* rhombohedral aluminum fluoride: DFT (r2SCAN) E_form -3.90 eV per atom; vs experimental value: formation enthalpy -1510 kJ/mol (trigonal, 298.15 K)
* NaAg3SiSe4 in P-43m, No. 215: MS1 E_form -0.27 eV per atom
* Mo4SnGeC2 in P-6m2: DFT (PBEsol) E_form -0.12 eV per atom
* Mo3Co2Ni in P-6m2: OFR2 E_form 0.21 eV per atom